With HSEsol, we obtain for RbScO₂ (space group #194) ((0001) plane strained biaxially by -3%) a theoretical E_gap of 4.94 eV.
Calculations on Al2PAs (space group Pm) with PBEsol yield a theoretical E_gap of 1.11 eV.
With PBE, we obtain for CaAg (space group #63) ((001) plane strained biaxially by -0.5%) a theoretical E_gap of 0.00 eV.
Calculations on SrRuN₂ (space group #129) (with the lattice vectors of SrSnN₂) with PBE yield a theoretical E_gap of 0.00 eV.